With r²SCAN+rVV10, we obtain for the cobalt gallium rhodium telluride Co<sub>2</sub>Ga<sub>2</sub>Rh<sub>3</sub>Te<sub>8</sub> (space group P-3m1) a crystallographic density D<sub>x</sub> of 7.46 g/cm^3, a signed distance to the hull of all other phases (positive above) of 143 meV/atom, an atomization energy per atom of 3.83 eV per atom and a DOS at E<sub>F</sub> of 0.50 per eV per atom.
With the RPA on parting layers (on PBEsol's orbitals, with r²SCAN's spacing and relaxation), we obtain for tetradymite-type Sb<sub>2</sub>Te<sub>2</sub>Se an exfoliation energy per unit area at the RPA level of 18.3 meV/Å^2.
With DFT-HSE06, we obtain for NbB<sub>3</sub>O<sub>6</sub> (space group Pm) a calculated smallest direct gap of 2.15 eV.
Calculations on SrO2 (space group C2/c) with DFT-r2SCAN yield a total magnetic moment per atom of 0.00 Bohr magnetons per atom.
Calculations on Bi<sub>7</sub>RuO<sub>32</sub>N<sub>8</sub> (space group Cm) with r²SCAN+rVV10 yield a mean atomic volume of 12.8 Å³/atom.
With DFT-r2SCAN, we obtain for the rubidium cobalt tungsten nitride Rb<sub>4</sub>Co<sub>2</sub>W<sub>2</sub>N<sub>7</sub> (space group P-1) a mean atomic volume of 19.4 Å³/atom.
Calculations on a (210)-oriented surface of lithium scandium carbide LiScC (space group F-43m) with DFT-r2SCAN (remark: may be polar) yield a surface energy per unit area of 1.83 J/m2.
With DFT-r2SCAN, we obtain for LiMnS2 (space group C2/m) a mean atomic volume of 16.2 Å³/atom.